DFT results

Compound & Symmetry & System & expt. & Theory & Remark & Result \\
\hline
ordered NbAs0.5P0.5(100) slab & Imm2, no. 44 & 8.4 Å thin film & - & DFT-PBEsol & - & mean nearest-neighbour distance 2.480 Å; vertical distance between the film's topmost and bottommost nuclei 6.905 Å; min. internuclear distance 2.353 Å \\
ordered Hf0.5Ti0.5Si2 & P2/c, no. 13 & neutral Ti vacancy, 24-atom supercell, referenced to the pure elements & - & DFT-PBE & - & defect formation enthalpy ΔHf 3.99 eV \\
γ-Ge3N4 & Fd-3m & V substituting for Ge (4-fold site), 1 in 12 & - & DFT (LDA) & - & M_tot per cell 0.911 Bohr magnetons; largest atomic spin magnetic moment 0.767 Bohr magnetons \\
ordered Cd0.5Zn0.5O & P3m1, no. 156 & - & - & DFT (r2SCAN) & - & lattice parameter a 3.390 Å; c 5.649 Å \\
ordered Zr0.5Ti0.5Si2 & F222, no. 22 & - & - & DFT-PBEsol & - & lattice parameter a 4.920 Å; b 8.413 Å; c 8.743 Å; ρ 4.614 g/cm³; mean nearest-neighbour distance 2.589 Å; min. internuclear distance 2.572 Å \\
CrSi & P63/mmc & (11-20) surface, 6.2 Å film & CrSi (P213): work function 3.47 eV (298 K) & DFT (LDA) & doubtful & WF 5.07 eV \\
ordered Ta0.25Nb0.75 & Fm-3m, no. 225 & - & - & WC & - & density of states N(E) averaged over approximately EF ± 0.4 eV 1.394 states/eV per atom \\
In & Fm-3m & - & In (A6, I4/mmm): density 7.31 g/cm³ (298 K) & DFT-PBEsol & - & lattice parameter a 4.683 Å; ρ 7.424 g/cm³; mean nearest-neighbour distance 3.312 Å; mean nearest-neighbour (NN) distance of indium for a coordination number of 12 3.312 Å \\
AlBN2(010) slab & Pmc21, no. 26 & 15.0 Å thin film & - & MACE-MPA-0 (machine-learned potential) & - & E_surf 2.26 J m⁻² \\
InGaAlAs3 (indium gallium aluminum arsenide) & Imm2, no. 44 & (010) facet, 6.2 Å thin film & - & PET-OMat-S (machine-learned potential) & - & E_surf 0.59 J m⁻² \\
WS2 & P63/mmc & Cl substituting for S, 1 in 16 & - & PET-OMAD-S+D3(BJ) (machine-learned potential) & - & substitution energy E_sub 1.00 eV \\
Sn8TeS3Se4 & - & sheet & - & DFT (LDA) & - & E_vac − E_VBM 4.29 eV \\
Zn2TeSe & P-4m2 & - & - & DFT-PBEsol & - & maximum zone-centre phonon frequency ω_max of the modelled cell 210.1 cm⁻¹ \\
CoPdNi intermetallic & - & (11-20)-cut slab, thickness of about 8 Å, with substitution of the outermost Pd by Fe & - & DFT (r2SCAN) & - & net magnetic moment μ 1.32 Bohr magnetons per atom \\
Al & - & - & bulk modulus 70 GPa (approximate) & SevenNet-0 (machine-learned potential) & - & bulk modulus B 81 GPa \\
rhombohedral Ni3S2(0001) slab & - & 14.0 Å thin film & - & DFT-PBEsol & - & WF 5.34 eV \\